Computed values

Compound; Space group; Theory; B_0 [GPa]
ordered SnS1.5Te0.25Se0.25; #160; PBEsol; 39
L12 Ag3Au; #221; LDA; 152
Sn4Si7Ge; #8; GFN1-xTB (tight binding); 72
Al4AsP3; P-43m; r2SCAN; 87
ordered PbS0.8Se0.2; #71; PET-OMat-S (machine-learned potential); 49
In4PN3; #215; PBE; 98
ordered Ga0.8Al0.2As0.6P0.2Sb0.2; #8; SevenNet-l3i5 (machine-learned potential); 61
ordered SrCaSn0.25Ge0.75; #6; PET-OMat-S (machine-learned potential); 30